With r²SCAN, we obtain for rhombohedral Y2ScGaN4 (R-3m) a C13 of 92.86 GPa, a C33 of 376.5 GPa and a C44 of 87.34 GPa.
Calculations on tetragonal AgCd2CCl (P4/mmm) with GGA-PBE yield a C13 of 54.52 GPa, a C33 of 119.5 GPa, a C44 of 17.05 GPa, a ν (Hill average) of 0.352, an isotropic aggregate VP of 3.942 km/s and a speed of sound (shear waves, polycrystal) of 1.883 km/s.